With LC-ωPBE-D3(BJ)/SMD//B3LYP-D4, we obtain for Si-H cleavage by OH⁻(aq) in SiH(SiH<sub>3</sub>)<sub>2</sub>-H (cluster model for Si) (with 3 extra explicit water molecules and 1 M etchant, via an associative route) (remark: this method missed its lab check; the change with temperature is unreliable) a log10 of the Eyring rate constant per bond (s⁻¹) at 80 °C and 1 M etchant of 0.5. With ωB97M-V/C-PCM//B3LYP-D4, we obtain for the aqueous cleavage of the Si-C bond of SiF3-CH3 (a cluster model of a low-k organosilicate) by F⁻ (2 further explicit waters, etchant at 1 mol/L, associative path) (remark: this method missed its lab check; the change with temperature is unreliable) a log10 of the Eyring rate constant per bond (s⁻¹) at 80 °C and 1 M etchant of -6.3. Calculations on Si–C bond cleavage in Si(NH<sub>2</sub>)<sub>3</sub>-CH<sub>2</sub>SiH<sub>3</sub> (a cluster model of SiCN) by OH⁻ in aqueous solution (with 3 extra explicit water molecules and 1 M etchant, via an associative route) with ωB97M-V/C-PCM//B3LYP-D4 (remark: this method missed its lab check; the change with temperature is unreliable) yield a log10 of the Eyring rate constant per bond (s⁻¹) at 80 °C and 1 M etchant of -4.6. With LC-ωPBE-D3(BJ)/SMD//B3LYP-D4, we obtain for the wet-etch step in which aqueous OH⁻ cleaves the Si-Si dimer bond of SiF-Si on the H-capped nine-atom Si(100) cage representing silicon (with 3 extra explicit water molecules and 1 M etchant, via an associative route) (remark: this method missed its lab check; the change with temperature is unreliable) a log10 of the Eyring rate constant per bond (s⁻¹) at 80 °C and 1 M etchant of 5.0. With LC-ωPBE-D3(BJ)/SMD//B3LYP-D4, we obtain for aqueous Ge–N bond cleavage by H<sub>2</sub>O<sub>2</sub> (O–O bond intact) in the Ge(OH)<sub>3</sub>-NHGe(OH)<sub>3</sub> cluster model of an oxidized germanium nitride surface (with 3 extra explicit water molecules and 1 M etchant, via an associative route) (remark: this method missed its lab check; the change with temperature is unreliable) a log10 of the Eyring rate constant per bond (s⁻¹) at 80 °C and 1 M etchant of 2.2. Calculations on aqueous-phase Si–N bond rupture by the OH⁻ ion at a corner SiF-NH linkage (silicon nitride modelled as a Si<sub>4</sub>(NH)<sub>6</sub> cage with H on its other corners) (with 3 extra explicit water molecules and 1 M etchant, via an associative route) with ωB97M-V/C-PCM//B3LYP-D4 (remark: this method missed its lab check; the change with temperature is unreliable; ωB97M-V's Si-N barriers are far below those from measured etch rates) yield a log10 of the Eyring rate constant per bond (s⁻¹) at 80 °C and 1 M etchant of 3.6. With LC-ωPBE-D3(BJ)/SMD//B3LYP-D4, we obtain for the aqueous cleavage of the Si-N bond of Si(OH)3-NHSi(OH)3 (a cluster model of silicon nitride) by water (helped by H3PO4) (3 further explicit waters, etchant at 1 mol/L, associative path) (remark: this method missed its lab check; the change with temperature is unreliable; ωB97M-V's Si-N barriers are far below those from measured etch rates) a log10 of the Eyring rate constant per bond (s⁻¹) at 80 °C and 1 M etchant of 4.0 and a log10 of the Eyring rate constant per bond (s⁻¹) at 160 °C and 1 M etchant of 3.4. Calculations on the neutral aqueous hydrolysis of Ge(OH)<sub>3</sub>-F at the Ge–F bond (associative pathway in pure water, 3 extra explicit H2O) with LC-ωPBE-D3(BJ)/SMD//B3LYP-D4 (remark: this method missed its lab check; the change with temperature is unreliable) yield a log10 k (Eyring, per bond, k in s⁻¹, 80 °C, pure water) of 5.3 and a log10 k (Eyring, per bond, k in s⁻¹, 160 °C, pure water) of 5.1. Calculations on the aqueous oxidation of the Si-Si bond of SiH3-SiH3 (a cluster model of silicon) by H2O2 with HCl (3 extra explicit H2O, preassociated etchant at 1 mol/L, concerted oxidation) with LC-ωPBE-D3(BJ)/SMD//B3LYP-D4 (remark: this method missed its lab check; the change with temperature is unreliable) yield a decadic logarithm of the Eyring–Polanyi rate per bond in s⁻¹ at 80 °C with the pre-formed etchant complex at 1 mol dm⁻³ of -12.7. Calculations on aqueous-phase Si-C bond scission by acidic hydrolysis (H<sub>3</sub>O⁺) in the SiF<sub>3</sub>-CH<sub>2</sub>SiH<sub>3</sub> cluster model of SiC or SiCO (with 3 extra explicit water molecules and 1 M etchant, via an associative route) with LC-ωPBE-D3(BJ)/SMD//B3LYP-D4 (remark: this method missed its lab check; the change with temperature is unreliable; probably too high, as the hydronium must stay beside the bond) yield a log10 of the Eyring rate constant per bond (s⁻¹) at 80 °C and 1 M etchant of -15.7 and a log10 of the Eyring rate constant per bond (s⁻¹) at 160 °C and 1 M etchant of -12.4. With ωB97M-V/C-PCM//B3LYP-D4, we obtain for the oxidation of Ge(OH)<sub>3</sub>–SnH<sub>3</sub> (GeSn model cluster) at the Ge–Sn bond by CH3COOOH(aq) (3 extra explicit H2O, [etchant] = 1 M, multistep oxidation pathway) (remark: this method missed its lab check; the change with temperature is unreliable; B3LYP-D4 and ωB97M-V disagree, so the saddle may be misplaced) a log10 of the Eyring rate constant per bond (s⁻¹) at 80 °C and 1 M etchant of -1.9. Calculations on the aqueous cleavage of the Si-N bond of Si(OH)2F-NHSiH3 (a cluster model of silicon nitride) by H3PO4 (3 further explicit waters, etchant at 1 mol/L, associative path) with LC-ωPBE-D3(BJ)/SMD//B3LYP-D4 (remark: this method missed its lab check; the change with temperature is unreliable; ωB97M-V's Si-N barriers are far below those from measured etch rates) yield a log10 of the Eyring rate constant per bond (s⁻¹) at 80 °C and 1 M etchant of 6.5 and a log10 of the Eyring rate constant per bond (s⁻¹) at 160 °C and 1 M etchant of 5.7.